Computed values

Heusler ScNi2Sn in Fm-3m was studied in r²SCAN, where its total magnetic moment per atom equals 0.0 μB/atom.
Al1 Pt2 Y1 in P6_3/mmc was studied in r²SCAN, where its total magnetic moment per atom equals 0.0 μB/atom.